Computed values

## YZn(110) deposited on TiSb2(110)
r2SCAN+rVV10 results
work of separation: 2.31 J/m²
minimum interfacial distance: 2.58 Å
ΔΦ (YZn relative to TiSb2): -1.02 eV